{"compound": "CaYCu4", "space_group": "#216", "method": "GGA-PBEsol", "cell volume per atom [Å³ per atom]": 16.5}
{"compound": "WC", "space_group": "P63/mmc", "method": "GGA-PBEsol", "DOS near E_F (about ±0.2 eV) [states/eV per atom]": 0.280, "mean Fermi velocity ⟨v_F⟩ [10⁵ m/s]": 3.615, "energy relative to the P4/nmm phase [meV atom⁻¹]": -221.8}
{"compound": "CrSn2", "space_group": "#70", "method": "r²SCAN", "DOS near E_F (about ±0.4 eV) [states/eV per atom]": 0.700}
{"compound": "RuCo2NiAl2", "space_group": "#156", "system": "at 2.5 gigapascals", "method": "r²SCAN", "cell volume per atom [Å³ per atom]": 11.7}